First-principles data

monoclinic ordered Sn0.2Si0.4Ge0.4 (space group Cm, no. 8) / GFN1-xTB (tight binding) / excess enthalpy over a mechanical mixture of C2/m SnGe4 and C2/m SnSi4: -65.14 meV atom⁻¹